Calculated properties

According to HSE06 hybrid DFT, RaCeO3 (Imma) has a computed E_gap of 4.09 eV.

At the r2SCAN meta-GGA level, GdC6 (R-3m) shows a site magnetic moment (max.) of 7.02 μ_B, a magnetic polarization J of 0.00 T, a magnitude of the spin polarisation P at the Fermi energy of 0.0 % and an energy advantage of parallel spin alignment over the best alternative arrangement of -27 meV per magnetic atom.

At the DFT (PBE) level, Pb3Th2Cl14 (C2) shows a net magnetic moment μ of 0.00 μ_B/atom.

According to r2SCAN+U, ZnMnVO4 (Imma) has a net magnetic moment μ of 0.86 μ_B/atom.